First-principles data

We ran PBE0-D3(BJ)//ωB97X-D3(BJ) on the gas-phase dissociative electron attachment e⁻ + GeH3(SiMe3) → GeH3 + SiMe3⁻ (remark: not checked against measurements) and found that its 0 K thermochemical threshold energy is 2.45 eV. When the reaction C6H6N* + H* → aniline at a full inhibitor layer of aniline (bound by aniline + OH* → C6H6N* + H2O; 4.2 per nm²) on a-HfO₂ slab with 6.7 surface OH per nm² (surface cell area 1.19 nm²) is calculated with ωB97M-V//r2SCAN+rVV10 (remark: r2SCAN+rVV10 missed its lab check on layers' densities and losses; one patch of a glass that a learned potential made), the reaction energy with products adsorbed is -0.47 eV. When a van der Waals stack of 3 H-phase MoTe₂ sheets in the order AbA, BaB, AbA (anion positions in capital letters, lowest atomic plane first) is calculated with r2SCAN+rVV10 (remark: not checked against measurements), the calculated electronic band gap is 1.04 eV. When an In atom (with a share of the trapped electrons; neighbours O at 2.15, 2.15, 2.15 and 2.47 Å; nearest metal In at 2.75 Å; 2.03 Å from the defect) at an O vacancy (charge 0; the missing O was bonded to 2 In and 1 Ga; nearest metals In at 1.5 Å, In at 2.0 Å, Ga at 2.9 Å, Ga at 3.2 Å and In at 3.2 Å) in underdense amorphous InGaZnO₄ of density 5.53 g/cm³ is calculated with DFT (r2SCAN) (remark: a learned potential made the glass), the sphere-projected s population difference for the same atom (defective minus defect-free) is 0.12. When Ru cluster with 4 atoms on Cu(111) (lowest-energy 2D structure, lying flat) is calculated with r2SCAN+rVV10 (remark: its magnetic state differs between methods), the minimum Ru-Ru interatomic distance in the cluster is 2.32 angstrom, the minimum distance to surface Cu atoms is 2.49 angstrom, the Bader net charge on the supported cluster (positive = electron-deficient) is 0.00 e, the Hirshfeld-partitioned net spin moment on the supported cluster is 5.6 μB and the cluster/support interaction energy with the isolated cluster kept at its adsorbed geometry (positive for attraction) is 8.87 eV. We ran DFT-PBEsol on magnesium- and titanium-codoped wurtzite AlN, with 12.5% and 12.5% of cation sites occupied, respectively (no applied stress, one SQS realization with cell contents Al₃₆Mg₆Ti₆N₄₈) (remark: the same calculation in r2SCAN+rVV10 missed its lab check) and found that its kt2 (electromechanical coupling) is 13.4 %. When an In atom (with a share of the trapped electrons; neighbours O at 2.17, 2.18 and 2.28 Å; nearest metal Zn at 2.75 Å; 3.66 Å from the defect) at interstitial H (charge -1; as a hydroxyl; nearest metals Zn at 2.5 Å, Zn at 2.5 Å, Zn at 2.6 Å, Ga at 2.7 Å and In at 2.8 Å) in amorphous In-Ga-Zn oxide (In:Ga:Zn = 1:1:2) is calculated with DFT (r2SCAN) (remark: a learned potential made the glass; metals trap two of the electrons, and in HSE06 such forms are almost never as stable as charge +1; includes a lasting rearrangement of the glass), the sphere-projected s population difference for the same atom (defective minus defect-free) is 0.24. We ran DFT-PBEsol on layered hexagonal (held flat) GaN with Zn on 12.5% of the cation sites and Si on 12.5% of the cation sites (stress-free, one quasi-random Ga36Zn6Si6N48 cell) (remark: not checked against measurements) and found that its total energy difference with respect to the wurtzite phase is 433.1 meV per formula unit. We ran scalar-relativistic LDA on a two-atom system of uncharged Al and S in free space (state: lowest found, energy reference: free atoms) (remark: not checked against measurements) and found that its interatomic potential at 0.9 Å is 79.83 eV, its interatomic potential at 1 Å is 53.94 eV, its interatomic potential at 1.1 Å is 36.10 eV, its interatomic potential at 1.2 Å is 23.00 eV, its interatomic potential at 1.3 Å is 13.35 eV and its interatomic potential at 1.4 Å is 6.475 eV. When tetragonal BaCu₂Sb₂ (space group P4/nmm) (r2SCAN-optimized geometry) is calculated with hybrid DFT (HSE06), the (ρ₀λ)_a, constant mean free path is 14.8 ×10⁻¹⁶ Ω m², the product of bulk resistivity and electron mean free path for current along c, with constant mean free path is 64.6 ×10⁻¹⁶ Ω m² and the resistivity-mean free path product ρλ in the constant-λ approximation (from the orientationally averaged conductivity) is 19.9 ×10⁻¹⁶ Ω m². When polar orthorhombic HfO₂ (space group Pca2_1) with compensating V_O on 1.56% of O sites and Al on 6.25% of cation sites, the dopants filling adjacent cation planes normal to the b axis in turn (zero stress, Hf₃₀Al₂O₆₃ supercell, single domain, axis 1 ∥ long axis, axis 3 ∥ P (fluorite reference)) is calculated with DFT (LDA) (remark: not checked against measurements), the elastic stiffness C11 is 364 GPa, the elastic stiffness C22 is 401 GPa, the elastic stiffness C33 is 400 GPa, the elastic stiffness C23 is 133 GPa, the elastic stiffness C13 is 112 GPa and the elastic stiffness C12 is 146 GPa. We ran ωB97X-D3(BJ) on gaseous Ti(O)H2 (name: dihydridooxotitanium) and found that its energy of zero-point vibrations is 0.385 eV. When perovskite-phase SrTiO₃ with Ca occupying 4 of the Sr sites in 8 formula units (one quasi-random cell, (110) film at -2% biaxial strain, space group Pm, pseudocubic axes a ≤ b, single domain at 0 K and fixed strain) is calculated with DFT (LDA) (remark: the same calculation in r2SCAN+rVV10 missed its lab check; the perovskite cell's tilts and polarity may come from its cation order; for one orientation of the dopants; the cell is polar, so this may be a frozen ferroelectric's response; r2SCAN+rVV10 missed a lab check of how strain shifts anatase's soft mode; omits the quantum motion that keeps real SrTiO3 non-polar), the change in out-of-plane polarization from 0 to 1 MV/cm, for the softer sign of the field is 10.27 μC/cm² and the volumetric energy storage density (ESD) at 1 MV/cm across the film thickness in the softer bias polarity is 5.19 J/cm³. We ran DFT (r2SCAN) on an extra Ru atom in phosphosilicate glass with one P to eight Si (mean over cells' lowest sites) (remark: not checked against measurements; the glass is a bond-switching model) and found that its (2+/1+) charge transition level above the VBM is 1.69 eV, its (1+/0) charge transition level above the VBM is 2.89 eV and its (0/1-) charge transition level above the VBM is 4.05 eV. We ran RPBE + a Boltzmann size-effect model on δ-dinickel silicide (single-crystalline, specularity parameter p = 0, average over crystal orientations) (remark: not checked against measurements; its bulk resistivity comes from a calculation that missed its lab check) and found that its line resistivity at 295 K (5 nm CD, aspect ratio 1) is 46.2 μΩ·cm, its line resistivity at 295 K (10 nm CD, aspect ratio 1) is 33.4 μΩ·cm, its line resistivity at 295 K (20 nm CD, aspect ratio 1) is 27.0 μΩ·cm and its line resistivity at 295 K (50 nm CD, aspect ratio 1) is 23.3 μΩ·cm. When one Sb atom adsorbed on free-standing monolayer graphene with a pentagon-heptagon grain boundary of tilt angle 21.8° (adatom at its binding site) is calculated with r2SCAN+rVV10 (remark: this method missed its lab check), the distance from the sheet's mid-plane is 3.57 angstrom. When the gas-phase reaction HfCp2(NEtMe)2 → HfCp2(NEtMe) + NEtMe is calculated with PBE0-D3(BJ), the Hf-N bond length to the leaving ligand in the reactant is 2.077 angstrom, the total Wiberg-Mayer bond order to the dissociating ligand is 0.93, the relaxed force constant of the cleaved bond, before cleavage is 250 N/m, the Bader charge of the leaving ligand in the reactant is -0.60 e and the electronic dissociation energy to unrelaxed fragments is 364 kJ/mol. We ran CCSD(T)//ωB97X-D3(BJ) on the gas-phase dissociative ionization e⁻ + BMe2(NEtMe) → BMe(NEtMe) + CH3⁺ + 2 e⁻ (remark: not checked against measurements) and found that its 0 K thermochemical threshold energy is 14.14 eV. When an O vacancy in amorphous In-Ga-Zn oxide (In:Ga:Zn = 5:1:3) (22 sampled sites that can trap electrons, Fermi level at the conduction band minimum) is calculated with hybrid DFT (HSE06) (remark: a learned potential made the glass; not checked against measurements), the fraction of sites where charge state +2 has the lowest formation energy is 95 % and the fraction of sites where charge state 0 has the lowest formation energy is 5 %. When lone ruthenium adatom on suspended monolayer 1H-WSe₂ with one oxygen dopant replacing an Se atom of the upper face is calculated with r2SCAN+rVV10 (remark: this method missed its lab check), the transition-state energy for penetration relative to the free atom is -0.68 eV, the formation energy of the pass-through transition state, referenced to bulk Ru is 6.00 eV and the energy relative to an adatom on the pristine sheet at the transition state for passing through is 1.50 eV. When a 4-atom Rh cluster on bare distorted cubic TaN(100) (without surface reaction) is calculated with DFT-PBEsol (remark: the same calculation in r2SCAN+rVV10 missed its lab check; a soft, vacancy-free slab, unlike the real crystal), the energy of the heaped or upright form less the flat-lying form is 0.35 eV. When interstitial Li in α-quartz GeO2 (space group P3121) is calculated with r2SCAN with HSE06 band edges (remark: a lower state may be missing; a further charge may be stable), the maximum stable charge state, q_max is 1 e and the lowest thermodynamically stable charge state is 0.00 e. When Zr_Be in wurtzite beryllium monoxide (space group P6₃mc) (chemical potentials referenced to the elemental phases) is calculated with r2SCAN with HSE06 band edges (remark: not converged with the cell's size; an unsure finite-size correction; not checked against measurements), the E_form (EF at midgap) is 5.28 eV and the defect charge state q (EF at midgap) is 2 e. We ran r2SCAN+rVV10 on the reaction O-H* + HfCp2Me2 → O-Hf(C5H5)Me2* + CpH (HfCp2Me2 = bis(cyclopentadienyl)dimethylhafnium) on hydroxylated m-ZrO₂(1̄11) with 4.5 bridging OH/nm² (surface cell area 1.33 nm²) and found that its interatomic distance across the newly formed Hf–O bond in the relaxed product is 2.03 angstrom.